beta-trisilicon tetranitride (P6_3/m), Fe(i) center, charge +1, spin 3/2, about S6 symmetry, nucleus: Si with 4 N at 1.72 to 1.75 Å, 2.8 Å from the atom with the most spin, mean of 6 alike by r2SCAN on HSE06 geometries => integrated spin magnetization in the atom's Voronoi volume -0.006 electrons
diamond cubic elemental silicon (Fd-3m), Zn(Si)–V(Si) complex, charge -1, spin 1/2, about Cs symmetry, nucleus: Si with 3 Si at 2.36 to 2.39 Å and 1 Zn at 2.78 Å, with the most spin by HSE06 => integrated spin magnetization in the atom's Voronoi volume 0.206 electrons, site-projected net spin of s character (PAW sphere) 0.030 electrons, site-projected net spin of p character (PAW sphere) 0.072 electrons, d contribution to the site's PAW-sphere spin magnetisation -0.001 electrons
4H-carborundum, P(C)–V(C) complex, 4H polytype, charge +2, spin 1/2, on the quasi-cubic site of C and the quasi-cubic site of C, about C1 symmetry, nucleus: P with 4 Si at 2.16 to 2.21 Å, part of the defect, 3.56 Å from the atom with the most spin by HSE06 => integrated spin magnetization in the atom's Voronoi volume 0.005 electrons, site-projected net spin of p character (PAW sphere) 0.005 electrons, d contribution to the site's PAW-sphere spin magnetisation -0.001 electrons
α-quartz silicon(IV) oxide (P3_221), V(Si)–H(i) complex, charge -2, spin 1/2, about C1 symmetry, nucleus: Si with 5 O at 1.63 to 1.87 Å, 1.64 Å from the atom with the most spin by r2SCAN on HSE06 geometries => integrated spin magnetization in the atom's Voronoi volume -0.014 electrons
m-hafnium(IV) oxide, V(Hf)–V(O) complex, charge -3, spin 1/2, on the O site with 3 Hf at a mean 2.08 Å, about C1 symmetry, nucleus: Hf with 6 O at 2.03 to 2.23 Å, with the most spin by r2SCAN on HSE06 geometries => integrated spin magnetization in the atom's Voronoi volume 0.378 electrons